Computed values

Sc2(CO3)3 [I213] | DFT-r2SCAN | field gradient Vzz (Sc) 4.17 ×10²¹ V/m² | field gradient's asymmetry (Sc) 0.00 | quadrupole coupling size (Sc) 22.2 MHz | highest NQR line (Sc) 4.75 MHz | field gradient Vzz (C) 2.72 ×10²¹ V/m² | field gradient's asymmetry (C) 0.52
Cu3GeS2Se2 [No. 5] | DFT-r2SCAN | field gradient Vzz (Ge) -0.34 ×10²¹ V/m² | field gradient's asymmetry (Ge) 0.55 | quadrupole coupling size (Ge) 1.62 MHz | highest NQR line (Ge) 0.263 MHz | field gradient Vzz (Se) 28.5 ×10²¹ V/m² | field gradient's asymmetry (Se) 0.06
Ba2MgPt2 [No. 71] | DFT-r2SCAN | field gradient Vzz (Ba) 9.08 ×10²¹ V/m² | field gradient's asymmetry (Ba) 0.75 | quadrupole coupling size (Ba) 51.8 MHz | highest NQR line (Ba) 28.2 MHz | field gradient Vzz (Mg) 2.84 ×10²¹ V/m² | field gradient's asymmetry (Mg) 0.94
CoGeMo [No. 62] | DFT-r2SCAN | field gradient Vzz (Mo) 4.47 ×10²¹ V/m² | field gradient's asymmetry (Mo) 0.79 | quadrupole coupling size (Mo) 2.38 MHz | highest NQR line (Mo) 0.650 MHz | field gradient Vzz (Co) 1.50 ×10²¹ V/m² | field gradient's asymmetry (Co) 0.29
Y3Mg3PdCuAu [P-6] | DFT-r2SCAN | field gradient Vzz (Pd) 9.36 ×10²¹ V/m² | field gradient's asymmetry (Pd) 0.00 | quadrupole coupling size (Pd) 149 MHz | highest NQR line (Pd) 44.8 MHz | field gradient Vzz (Cu) 0.68 ×10²¹ V/m² | field gradient's asymmetry (Cu) 0.00
ZnMnGa4S8 [P-4] | DFT-r2SCAN | field gradient Vzz (Zn) 1.42 ×10²¹ V/m² | field gradient's asymmetry (Zn) 0.00 | quadrupole coupling size (Zn) 4.19 MHz | highest NQR line (Zn) 1.26 MHz | field gradient Vzz (Mn) 1.24 ×10²¹ V/m² | field gradient's asymmetry (Mn) 0.01
C9H9FN2O [P-1] | r2SCAN+rVV10 | field gradient Vzz (O) -14.2 ×10²¹ V/m² | field gradient's asymmetry (O) 0.24 | quadrupole coupling size (O) 8.80 MHz | highest NQR line (O) 2.61 MHz | field gradient Vzz (F) 27.1 ×10²¹ V/m² | field gradient's asymmetry (F) 0.15
NaO4RbRu [No. 11] | DFT-r2SCAN | field gradient Vzz (Rb) -4.29 ×10²¹ V/m² | field gradient's asymmetry (Rb) 0.20 | quadrupole coupling size (Rb) 13.8 MHz | highest NQR line (Rb) 6.97 MHz | field gradient Vzz (Na) 0.52 ×10²¹ V/m² | field gradient's asymmetry (Na) 0.85
Cr3Si2V3 [No. 155] | DFT-r2SCAN | field gradient Vzz (V) 1.82 ×10²¹ V/m² | field gradient's asymmetry (V) 0.04 | quadrupole coupling size (V) 2.29 MHz | highest NQR line (V) 0.491 MHz | field gradient Vzz (Cr) 2.13 ×10²¹ V/m² | field gradient's asymmetry (Cr) 0.00
B3GaNi10 [No. 225] | DFT-r2SCAN | field gradient Vzz (Ga) 0.00 ×10²¹ V/m² | field gradient Vzz (B) 0.03 ×10²¹ V/m²
BO6Sc3 [No. 36] | DFT-r2SCAN | field gradient Vzz (B) -0.16 ×10²¹ V/m² | field gradient's asymmetry (B) 0.81 | quadrupole coupling size (B) 0.157 MHz | highest NQR line (B) 0.087 MHz
DyKMnSe3 [No. 63] | r2SCAN+rVV10 | field gradient Vzz (K) -0.125 ×10²¹ V/m² | field gradient's asymmetry (K) 0.29 | quadrupole coupling size (K) 0.182 MHz | highest NQR line (K) 0.092 MHz | field gradient Vzz (Mn) -3.10 ×10²¹ V/m² | field gradient's asymmetry (Mn) 0.07